Simulation summary

Compound  Symmetry  Method  Result
Ir3 Sn2 Ti2  R3m, no. 160  r²SCAN  density of states at the Fermi level 0.73 per eV per atom
In1 La1 Pd2  Pmma, no. 51  r²SCAN  wavelength at the reflectance minimum 460 nm; reflectance at the local minimum of the reflection spectrum 45 %
Pd3PtAg4  Immm  r²SCAN  density of states at the Fermi level 0.47 per eV per atom
Ba1 Ca1 Cl1 P1  R3m, no. 160  r2SCAN+SOC  spin splitting of the valence band 0.00 meV; conduction band spin-splitting energy 0.00 meV
Cu9 Ga2 Zn1  P4/mmm, no. 123  r²SCAN  NN Cu–Cu separation 2.56 Å; nearest-neighbour Cu–Zn distance 2.56 Å; nearest-neighbour Cu–Ga distance 2.57 Å
YMg2Zn4  Immm  r²SCAN  Y 4d orbital occupancy per atom 2.8; occupied Y 4d band center relative to the Fermi level -2.08 eV; Zn 3d orbital occupancy per atom 10; occupied Zn 3d band center relative to the Fermi level -7.48 eV
Ga1 Mg1 Rh1  I4mm, no. 107  r²SCAN  electric field gradient (EFG) V_zz at magnesium nuclei -0.19 ×10²¹ V/m²; Mg quadrupolar asymmetry parameter η_Q 0.00; magnitude of the Mg quadrupole coupling constant 0.909 MHz; highest Mg NQR frequency 0.273 MHz; electric field gradient (EFG) V_zz at rhodium nuclei -3.26 ×10²¹ V/m²; Rh quadrupolar asymmetry parameter η_Q 0.00
Ag1 Co1 Se2  R3m, no. 160  HSE06  calculated minimum direct band gap 1.60 eV; calculated fundamental gap including spin–orbit effects 0.57 eV; calculated min. direct gap (incl. SOC) 1.55 eV
half-Heusler HoPtSb  -  r²SCAN  m*_DOS (electrons) 0.055 m0; N_C (300 K) 3.2e+17 per cm³; spacing of the two lowest CBs 1.19 eV; effective hole mass 0.23 m0; density of states effective mass of holes 0.77 m0; effective density of states in the valence band at 300 K 1.7e+19 per cm³
In3 Mg3 Pd1 Rh2  P-62m, no. 189  r²SCAN  average QTAIM atomic volume of Mg 6.0 Å3; average QTAIM atomic volume of Rh 23.9 Å3; average QTAIM atomic volume of Pd 28.3 Å3; average QTAIM atomic volume of In 21.8 Å3
Ag2 Ga9 La3  Immm, no. 71  r²SCAN  average QTAIM atomic volume of La 22.6 Å3; average QTAIM atomic volume of Ag 21.0 Å3; average QTAIM atomic volume of Ga 19.8 Å3
Cu2 Se5 Sr2 Th1  C2/m, no. 12  r2SCAN+rVV10  calculated minimum direct band gap 1.02 eV; calculated fundamental gap including spin–orbit effects 0.85 eV
Mg14GaBi  Amm2  r²SCAN  electric field gradient (EFG) V_zz at gallium nuclei 6.17 ×10²¹ V/m²; Ga quadrupolar asymmetry parameter η_Q 0.01; magnitude of the Ga quadrupole coupling constant 25.5 MHz; highest Ga NQR frequency 12.8 MHz; electric field gradient (EFG) V_zz at bismuth nuclei -9.79 ×10²¹ V/m²; Bi quadrupolar asymmetry parameter η_Q 0.52
In3 Ir2 Sr4  C2/m, no. 12  r²SCAN  CIELAB lightness 75; CIELAB a* 4; color parameter b* 5; CIELAB chroma 6
NaMn2Cl6  C2/m  HSE06  largest unsigned sphere-projected magnetic moment among manganese sites 4.17 μ_B
Cl8 Cu1 H2 Pu1  P-1, no. 2  r2SCAN+rVV10  effective mass of holes in a direction inclined at 13° to [111] 2.0 m0; effective mass of holes in a direction inclined at 20° to [1−1−1] 9.4 m0; effective mass of holes in a direction inclined at 6° to [11−1] 24 m0